Simulation summary

We ran PBEsol on a (11-20)-oriented wurtzite aluminium phosphide surface (film thickness 17.4 Å) and found that its IP is 5.69 eV. We ran PBE+D3 on a nanosheet of aluminum trichloride (space group No. 12) (2 ML) and found that its IP is 7.81 eV. We ran PBE on a (0 1 0)-oriented InN6Sc5 surface (space group No. 65) (film thickness 20.5 Å) and found that its IP is 3.92 eV. We ran PBEsol on a nanosheet of BrCl3N4Zr4 (remark: doubtful) and found that its IP is 6.50 eV. We ran PBEsol on a (1 1 1)-oriented FeH6Sr2 surface (space group No. 225) (film thickness 4.3 Å) (remark: doubtful) and found that its IP is 2.31 eV. We ran r2SCAN+rVV10 on a (11-20)-oriented 2H-copper indium oxide surface (space group No. 194) (film thickness 8.4 Å) and found that its IP is 4.51 eV. When the (10-10) surface of CsCaBr3 (space group P63/mmc) (20.0 Å film) is calculated with PBEsol, the IP is 6.10 eV. We ran rVV10 on a sheet of BiSbSeTe2 (remark: doubtful) and found that its IP is 5.68 eV. We ran LDA on the (110) surface of ZrSnS4 (space group Imma) (10.2 Å film) and found that its IP is 6.35 eV. When a (0001)-oriented alpha-quartz germanium oxide surface (film thickness 9.6 Å) is calculated with MS2, the IP is 8.48 eV. When a (11-20)-oriented ordered ZnS0.5Se0.5 surface (space group No. 160) (film thickness 3.9 Å) is calculated with RPBE, the IP is 5.91 eV. We ran PBE on a (11-20)-oriented ordered Ga0.4Al0.6As surface (space group No. 160) (film thickness 6.1 Å) and found that its IP is 5.21 eV. We ran HSE06 on a nanosheet of SSeTi and found that its IP is 6.60 eV. We ran HSE06+D3(BJ) on a (110) film of AlAs (about 10 Å thick) and found that its IP is 5.79 eV. We ran r2SCAN on a (1 1 0)-oriented zinc-blende indium(III) nitride surface (film thickness 16.1 Å) and found that its IP is 5.28 eV. When a nanosheet of MoSSe is calculated with PW91 (remark: doubtful), the IP is 5.26 eV.